Q: What does r²SCAN give for Ir5 Mg1 Nb4 (P4/mmm, No. 123)?
A: The bare conduction-electron plasma energy E_p is 6.48 eV, the smallest principal value of unscreened ħω_p is 5.30 eV, the energy of the lowest-lying plasmon is 13.24 eV, the solar energy absorption of an opaque layer is 37 %, the visible light transmittance of a 10 nm film is 14 % and the width of the hyperbolic region is 0.00 eV.

Task: estimate the r²SCAN result for Bi1 Ga2 La8 (C2/m, No. 12).
Answer: bare conduction-electron plasma energy E_p 2.19 eV, smallest principal value of unscreened ħω_p 1.94 eV, energy of the lowest-lying plasmon 10.31 eV, Q_LSP (−ε′/ε″) at 633 nm 0.33, solar energy absorption of an opaque layer 37 % and visible light transmittance of a 10 nm film 21 %

Task: estimate the r²SCAN result for Pt3 Si4 (C2/m, No. 12).
Answer: bare conduction-electron plasma energy E_p 6.34 eV, smallest principal value of unscreened ħω_p 5.01 eV, energy of the lowest-lying plasmon 20.16 eV, Q_LSP (−ε′/ε″) at 633 nm 0.27, solar energy absorption of an opaque layer 39 % and visible light transmittance of a 10 nm film 38 %

Q: What does r²SCAN give for Ag2 Mg4 Y1 (Cmmm, No. 65)?
A: The bare conduction-electron plasma energy E_p is 6.37 eV, the smallest principal value of unscreened ħω_p is 5.66 eV, the energy of the lowest-lying plasmon is 10.39 eV, the Q_LSP (−ε′/ε″) at 633 nm is 0.67, the solar energy absorption of an opaque layer is 25 % and the visible light transmittance of a 10 nm film is 26 %.